Computed values

Task: estimate the r²SCAN+rVV10 result for TlPaOCl4 [No. 12].
Answer: density 5.34 g/cm³, energy above competing phases -28 meV/atom and cohesive energy 4.73 eV/atom